Calculated properties

Experimentally, ZrSe2 (phase not stated) has a band gap of 1.2 eV (single crystal, 298 K, indirect, E perpendicular to c, optical transmission). GW (G0W0 from PBE) predicts that zirconium(IV) selenide (P42/nmc, #137) has a theoretical band gap E_g of 0.87 eV.
Experiment gives SiC (cubic, beta, F-43m) a formation enthalpy of -65.3 kJ/mol (298.15 K). PBE gives carborundum (P-6m2, #187) a heat of formation of 1.03 eV atom⁻¹.
PBE gives Li8HfO6 (R-3, #148) (under biaxial strain of +1% in the (0001) plane) a V/N of 9.1 Å3/atom.
rev-vdW-DF2 predicts that Ba2BiTaO6 (Pmm2, #25) (in the Pb2BiTaO6 lattice) (remark: doubtful) has an orientationally averaged effective hole mass (harmonic average) of 1.157 m₀.